Computed values

formula	system	theory	remark	result
pristine Mo(110)	MoO2Cl2 adsorbed on a full inhibitor layer of methoxytrimethylsilane (bound by SiMe3(OMe) → SiC4H11O* + ½ H2; 2.6 per nm²), surface cell area 1.54 nm²	transition-state theory on optB88-vdW//r2SCAN+rVV10	not checked against measurements; with estimated vibrations	Arrhenius activation energy of molecular desorption (400 °C) 4.05 eV; log10 of the rate constant of molecular desorption in s⁻¹ (250 °C) -20.9; log10 of the rate constant of molecular desorption in s⁻¹ (400 °C) -12.2; log10 of the rate constant of molecular desorption in s⁻¹ (550 °C) -6.7
aqueous cleavage of the Si-O bond of Si(CH3)3-OSi(OH)3 (a cluster model of a silylated oxide or low-k film) by water (helped by H2SO4)	explicit solvation by 3 extra waters, 1 molar etchant in preassociated form, direct channel, not via an adduct	r2SCAN-D4/SMD//B3LYP-D4	this method missed its lab check; the change with temperature is unreliable	log10 of the Eyring rate per bond in s⁻¹ (80 °C, 1 mol/L of preassociated etchant) -2.0; log10 of the Eyring rate per bond in s⁻¹ (160 °C, 1 mol/L of preassociated etchant) -1.0
low-density a-InGaZnO4 (ρ = 4.75 g/cm³)	Zn atom (bonded to 4 O; 3.44 Å from the defect) at an O vacancy holding one H (charge +1; as H on metal; the missing O was bonded to 2 In and 1 Ga; nearest metals Ga at 1.9 Å, In at 2.4 Å, In at 2.9 Å, Zn at 3.3 Å and Zn at 4.0 Å)	HSE06 on r2SCAN geometries	such values missed their lab check; a learned potential made the glass	quadrupole coupling C_Q of ⁶⁷Zn -32.6 MHz
gas-phase dissociative ionization e⁻ + CoCp(CO)(N2) → Co(CO)(N2) + Cp⁺ + 2 e⁻	-	ωB97M-V//ωB97X-D3(BJ)	not checked against measurements; a ground state's spin is unsure	thermochemical threshold energy at 0 K 11.26 eV